{"compound": "chalcopyrite BeSnAs2", "space_group": "I-42d", "system": "gap: HSE06, wavelength: 1550, thickness: 500", "method": "r2SCAN with independent particles and HSE06's gap, where absorption reaches 1 per μm", "remark": "by direct transitions alone, 0.48 eV above the indirect gap", "photon energy at which the absorption coefficient reaches 1 μm⁻¹ [eV]": 1.81}